HSE06 hybrid DFT run on baddeleyite-type HfO2, v_Hf-v_O, at the O site with 3 Hf neighbors (average distance 2.08 Å), spin moment 2 μB in the +2 charge state and 1 μB in the +1 charge state (remark: such energies were too low in their lab check) finished: vertical emission energy for radiative electron capture at charge state +2 = 3.55 eV